Calculated properties

## ZrCo2Si2 [I4/mmm]
r2SCAN results
upper limit of the phonon spectrum: 510 1/cm
average phonon frequency: 282 1/cm
Debye temperature ΘD based on the mean phonon frequency ⟨ω⟩: 541 K
width of the largest phonon bandgap: 79 1/cm
ZPE: 52.5 meV/atom
isochoric specific heat capacity (298 K): 0.397 J g⁻¹ K⁻¹

## ZnSnSbP [I212121]
r2SCAN+rVV10 results
remark: may be too low, without LO-TO splitting
upper limit of the phonon spectrum: 319 1/cm

## α-cristobalite AlPO4
r2SCAN results
upper limit of the phonon spectrum: 1259 1/cm
highest zone-center longitudinal optical phonon frequency: 1259 1/cm
average phonon frequency: 550 1/cm
Debye temperature ΘD based on the mean phonon frequency ⟨ω⟩: 1055 K
width of the largest phonon bandgap: 340 1/cm
ZPE: 102.3 meV/atom
measured: AlPO4 (α-quartz type, P3121): Debye temperature = 492.5 K (298 K, from elastic constants, ultrasonic pulse)

## NbS2Br2 [P-1]
r2SCAN+rVV10 results
upper limit of the phonon spectrum: 595 1/cm
average phonon frequency: 212 1/cm
Debye temperature ΘD based on the mean phonon frequency ⟨ω⟩: 406 K
width of the largest phonon bandgap: 222 1/cm
ZPE: 39.4 meV/atom
isochoric specific heat capacity (298 K): 0.353 J g⁻¹ K⁻¹

## LaScS3 [Pnma]
r2SCAN results
upper limit of the phonon spectrum: 388 1/cm
highest zone-center longitudinal optical phonon frequency: 388 1/cm
average phonon frequency: 196 1/cm
Debye temperature ΘD based on the mean phonon frequency ⟨ω⟩: 377 K
width of the largest phonon bandgap: 15 1/cm
ZPE: 36.5 meV/atom

## Ca2(CO3)F2 [Pbcn]
r2SCAN results
upper limit of the phonon spectrum: 1569 1/cm
highest zone-center longitudinal optical phonon frequency: 1569 1/cm
average phonon frequency: 436 1/cm
Debye temperature ΘD based on the mean phonon frequency ⟨ω⟩: 835 K
width of the largest phonon bandgap: 320 1/cm
ZPE: 81.0 meV/atom

## ScInSe2 [R3m]
r2SCAN+rVV10 results
remark: has imaginary modes; may be too low, without LO-TO splitting
upper limit of the phonon spectrum: 301 1/cm

## Ca2Ru3O8 [C2/m]
r2SCAN results
upper limit of the phonon spectrum: 665 1/cm
highest zone-center longitudinal optical phonon frequency: 665 1/cm
average phonon frequency: 358 1/cm
Debye temperature ΘD based on the mean phonon frequency ⟨ω⟩: 688 K
width of the largest phonon bandgap: 0 1/cm
ZPE: 66.7 meV/atom

## Lu3(SeO3)4F [P63]
r2SCAN results
upper limit of the phonon spectrum: 893 1/cm
highest zone-center longitudinal optical phonon frequency: 891 1/cm
average phonon frequency: 349 1/cm
Debye temperature ΘD based on the mean phonon frequency ⟨ω⟩: 669 K
width of the largest phonon bandgap: 141 1/cm
ZPE: 64.9 meV/atom

## KScSeS [R3m]
r2SCAN results
upper limit of the phonon spectrum: 342 1/cm
highest zone-center longitudinal optical phonon frequency: 342 1/cm
average phonon frequency: 171 1/cm
Debye temperature ΘD based on the mean phonon frequency ⟨ω⟩: 327 K
width of the largest phonon bandgap: 0 1/cm
ZPE: 31.7 meV/atom

## Mn2PdO6 [P-31m]
r2SCAN+U+rVV10 results
upper limit of the phonon spectrum: 666 1/cm
highest zone-center longitudinal optical phonon frequency: 666 1/cm
average phonon frequency: 434 1/cm
Debye temperature ΘD based on the mean phonon frequency ⟨ω⟩: 832 K
width of the largest phonon bandgap: 44 1/cm
ZPE: 80.6 meV/atom

## Ba2HOAt [C2/m]
r2SCAN+rVV10 results
upper limit of the phonon spectrum: 967 1/cm
highest zone-center longitudinal optical phonon frequency: 952 1/cm
average phonon frequency: 265 1/cm
Debye temperature ΘD based on the mean phonon frequency ⟨ω⟩: 508 K
width of the largest phonon bandgap: 244 1/cm
ZPE: 49.3 meV/atom